Simulation summary

crystal  space group  case  functional  remark  result
tetragonal CaLa2ThN4(100) slab  I4/mmm  10.2 Å thick  HSE06 hybrid DFT  -  calculated Eg 1.9 eV
monoclinic rhenium dioxide trifluoride (ReO2F3)  P21/c  N substituting for O (site 2 of 2), 1 of 16 replaced  rVV10  doubtful: the cell isn't fully relaxed  energy of substitution 4.5 eV
monoclinic CsRb3Zn2Sn2  Pm  Ga substituting for Zn, 1 of 8 replaced  r2SCAN meta-GGA  -  energy of substitution 0.2 eV
YRh2Ga2  -  (100) film, film thickness ~8 Å, plane indexed on the ordered lattice, Ge replacing the outermost Ga atoms  r2SCAN meta-GGA  -  work function 4.2 eV
monoclinic B3AlNAsP2  Pm  -  r2SCAN meta-GGA  -  hole effective mass (harmonic mean over directions) 0.323 mₑ; Voigt–Reuss–Hill shear modulus 127.4 GPa; E_Hill 300.4 GPa; mixing enthalpy with respect to Amm2 B3AlNP3 and Amm2 B3AlNAs3 23.30 meV per atom; Poisson's ratio (Hill) 0.179; longitudinal sound velocity vl (polycrystalline) 9.551 km s⁻¹
rhombohedral SnGe  R3m  neutral vacant Sn site (site 4 of 7), 42-atom cell, Sn-rich growth conditions  SevenNet-0 (machine-learned potential)  -  formation energy 0.3 eV
monoclinic ScIn3S6  P21/m  -  PBE0  -  calculated width of the largest electronic gap close to EF 2.795 eV; calculated energy of the lowest unoccupied state relative to the highest occupied state 2.795 eV
trigonal SrLaIr2Ga2(11-20) slab  P-3m1  6.4 Å thick  r2SCAN+rVV10+SOC  -  work function 3.4 eV
HfNbMn2  P4/mmm  (110) surface, 8.7 Å film  GGA-PBEsol  -  magnetic moment 0.5 Bohr magnetons per atom
orthorhombic SrIn5(100) slab  Cmmm  7.0 Å thick  HSE06 hybrid DFT  -  calculated Eg 0.0 eV
2H-molybdenum diselenide  -  Pd substituting for Mo, 1 of 8 replaced  GGA-PBEsol  -  maximum atom-resolved spin moment 0.000 μ_B
triclinic Ir2Pt2Cu3  P-1  -  r2SCAN meta-GGA  -  cell volume per atom 14 Å3/atom
BeZnS2  I-42d  -  GGA-PBEsol  -  calculated width of the largest electronic gap close to EF 2.978 eV; calculated energy of the lowest unoccupied state relative to the highest occupied state 2.978 eV
tetragonal CoPdNi2(110) slab  P4/mmm  7.3 Å thick  EAM (force field)  -  E_surf 1.8 J m-2
In5As4Sb  Cm  neutral In vacancy (next to 4 As), 30-atom cell, from the pure elements  r2SCAN+D3(BJ)-ATM  doubtful  formation energy 3.7 eV
NaCl-type americium phosphide  -  -  HLE17  -  near-Fermi-level density of states (DOS, window half-width ≈ 0.2 eV) 0.842 states/eV per atom; average Fermi velocity 3.970 10⁵ m/s; electron spin polarization in an energy window around EF 87.72 %; maximum atom-resolved spin moment 6.385 μ_B